We ran r2SCAN on monoclinic AlZn₃Ba₂ (Cm) and found that its ε_2 at 0.5 eV excluding the intraband (Drude) term is 50, its ε_2 at 0.75 eV excluding the intraband (Drude) term is 49, its ε_2 at 1 eV excluding the intraband (Drude) term is 35, its ε_2 at 1.25 eV excluding the intraband (Drude) term is 24, its ε_2 at 1.5 eV excluding the intraband (Drude) term is 20 and its ε_2 at 2 eV excluding the intraband (Drude) term is 14. When YScFe4 (F-43m) is calculated with r2SCAN, the ε_2 at 3 eV excluding the intraband (Drude) term is 14 and the ε_2 at 5 eV excluding the intraband (Drude) term is 6.8. We ran r2SCAN on hexagonal Mn₁₂P₇ (P6̄) and found that its average atomic basin volume of manganese from Bader analysis is 10.2 Å^3 and its average atomic basin volume of phosphorus from Bader analysis is 15.5 Å^3. When orthorhombic Al₃AuHf₄ (Pmm2) is calculated with r2SCAN, the bulk modulus B is 131 GPa. We ran r2SCAN on rhombohedral Cu₃K₂RbP₂ (R3̄m) and found that its 3p orbital population per P atom (occupied states) is 4.5 and its centroid of the occupied P 3p PDOS (E_VBM = 0) is -2.09 eV. We ran r2SCAN on RhPd4Pt5 (P4/mmm) and found that its 4d orbital population per Rh atom (occupied states) is 8.1, its Rh 4d-band center vs. E_F (occupied states) is -2.90 eV, its 4d orbital population per Pd atom (occupied states) is 9.2, its Pd 4d-band center vs. E_F (occupied states) is -2.80 eV, its 5d orbital population per Pt atom (occupied states) is 8.9 and its Pt 5d-band center vs. E_F (occupied states) is -3.25 eV. When La2SnBi6 (C2/m) is calculated with r2SCAN+rVV10, the Fermi-level density of states g(E_F) in the presence of SOC is 0.45 per eV per atom. When monoclinic Au₂PdCa₈ (C2/m) is calculated with r2SCAN, the reflectance at a wavelength of 450 nm is 48 %, the reflectance at a wavelength of 550 nm is 62 %, the reflectance at a wavelength of 633 nm is 63 % and the reflectance at a wavelength of 650 nm is 63 %. When Ta3Nb4W (P4/mmm) is calculated with r2SCAN, the wavelength of the reflectance dip is 600 nm and the R at the reflectance dip is 50 %. We ran r2SCAN+rVV10 on trigonal AcH₂Br (P3̄m1) and found that its main component V_zz of the EFG tensor at Ac is 12.6 ×10²¹ V/m², its EFG asymmetry parameter η at the Ac site is 0.00, its main component V_zz of the EFG tensor at Br is 0.25 ×10²¹ V/m², its EFG asymmetry parameter η at the Br site is 0.00, its magnitude of e²qQ/h at the Br site is 1.86 MHz and its highest-frequency Br NQR line is 0.929 MHz. When Ba2LaVO6 (Fm-3m) is calculated with r2SCAN, the mean Bader effective charge Q_B of Ba is 1.59 e, the mean Bader effective charge Q_B of La is 2.05 e, the mean Bader effective charge Q_B of V is 2.41 e and the mean Bader effective charge Q_B of O is -1.27 e. We ran HSE06 on trigonal RuSrTeO₆ (P312) and found that its computed E_gap is 1.98 eV. When trigonal CsGeSb (P3m1) is calculated with r2SCAN+rVV10, the E_hull is 75 meV atom⁻¹, the cohesive energy is 2.89 eV atom⁻¹, the theoretical density is 5.13 g/cm³ and the DFT+SOC formation energy is -0.341 eV atom⁻¹. When monoclinic dicopper tin trisulfide (Cc) is calculated with r2SCAN, the mean Bader effective charge Q_B of Cu is 0.54 e, the mean Bader effective charge Q_B of Sn is 1.47 e and the mean Bader effective charge Q_B of S is -0.85 e. When triclinic C₁₈H₂₁N (P1̄) is calculated with r2SCAN+rVV10 shifted to the HSE06 gap, the refractive index n (λ → ∞) is 1.71, the electronic dielectric constant is 2.92, the refractive index n (λ = 589 nm) is 1.74, the Δn (long-wavelength limit) is 0.114, the Δn at 589 nm is 0.130 and the V_d is 37. We ran r2SCAN on In2Ga5Al (P-1) and found that its nearest-neighbour Ga–Al distance is 2.65 Å, its minimum Ga–Ga interatomic distance is 2.68 Å and its nearest-neighbour In–Ga distance is 2.89 Å. When orthorhombic Sn₃Ag₃Sc₂ (Pmmm) is calculated with r2SCAN, the ε_2 at 0.5 eV excluding the intraband (Drude) term is 67, the ε_2 at 0.75 eV excluding the intraband (Drude) term is 54, the ε_2 at 1 eV excluding the intraband (Drude) term is 38, the ε_2 at 1.25 eV excluding the intraband (Drude) term is 35, the ε_2 at 1.5 eV excluding the intraband (Drude) term is 32 and the ε_2 at 2 eV excluding the intraband (Drude) term is 24. We ran r2SCAN on Ni3Pt2 (I4/mmm) and found that its minimum Ni–Ni interatomic distance is 2.45 Å and its nearest-neighbour Ni–Pt distance is 2.60 Å. When rhombohedral TlNaBr₂ (R3̄m) is calculated with r2SCAN + SOC, the spin-splitting energy ΔE (VB) is 0.00 meV, the valence-band spin-splitting coefficient α is 0.00 eV Å, the SOC-induced conduction-band spin splitting is 0.00 meV and the spin-splitting coefficient α for conduction electrons is 0.00 eV Å. We ran r2SCAN on orthorhombic Rh₄NbMg₃ (Pmmm) and found that its Nb 4d partial density of states at the Fermi level per eV per Nb atom is 0.64 and its Rh 4d partial density of states at the Fermi level per eV per Rh atom is 0.36. When orthorhombic AgLi₂IBr₂ (Cmc2₁) is calculated with HSE06, the computed E_g (direct) is 4.26 eV, the computed SOC-corrected band gap is 4.06 eV and the computed lowest direct bandgap including spin-orbit interaction is 4.06 eV. We ran r2SCAN on Na6Sn2S7 (C2/c) and found that its electron DOS effective mass is 0.38 mₑ, its 300 K effective density of conduction-band states N_C is 6e+18 cm^-3, its energy separation between the two lowest conduction bands is 0.48 eV, its effective mass of holes is 3.3 mₑ, its DOS effective mass m*_DOS (holes) is 4.3 mₑ and its effective valence band density of states (300 K) is 2.3e+20 cm^-3. When orthorhombic Rh₂NiLa₂ (Cmce) is calculated with r2SCAN, the main component V_zz of the EFG tensor at La is 5.96 ×10²¹ V/m², the EFG asymmetry parameter η at the La site is 0.78, the magnitude of e²qQ/h at the La site is 29.7 MHz, the highest-frequency La NQR line is 5.95 MHz, the main component V_zz of the EFG tensor at Ni is 3.04 ×10²¹ V/m² and the EFG asymmetry parameter η at the Ni site is 0.86. When monoclinic Zr₂NpMg₃N₆ (C2/m) is calculated with r2SCAN, the CBM effective mass is 0.46 mₑ. When Rb2Mo3O10 (C2/c) is calculated with r2SCAN, the average volume per atom is 17.6 Å³ per atom. We ran r2SCAN on ZrRu2Si2 (I4/mmm) and found that its nearest-neighbour Ru–Si distance is 2.34 Å and its nearest-neighbour Zr–Ru distance is 3.10 Å. When trigonal Zn₂GeF₆ (P3̄1m) is calculated with HSE06, the computed E_g (direct) is 5.35 eV and the computed SOC-corrected band gap is 4.90 eV. When cubic ScBa₂GeO₆ (Fm3̄m) is calculated with r2SCAN, the nearest-neighbour Ge–O distance is 1.92 Å, the nearest-neighbour Sc–O distance is 2.12 Å and the nearest-neighbour Ba–O distance is 2.86 Å. We ran r2SCAN on tetragonal InPtMg₂ (P4/mmm) and found that its ε_2 at 3 eV excluding the intraband (Drude) term is 11 and its ε_2 at 5 eV excluding the intraband (Drude) term is 3.7. When AgPd2S4 (Fd-3m) is calculated with r2SCAN, the nearest-neighbour Pd–S distance is 2.42 Å and the nearest-neighbour Ag–S distance is 2.48 Å. When monoclinic PaK₂Br₆ (P2₁/c) is calculated with r2SCAN+rVV10, the Pa spin moment magnitude (with SOC) is 0.89 Bohr magnetons and the net spin magnetisation including spin-orbit coupling is 0.94 μB per formula unit. We ran r2SCAN on orthorhombic Pr₄O₄Se₃ (Amm2) and found that its CBM effective mass is 0.27 mₑ.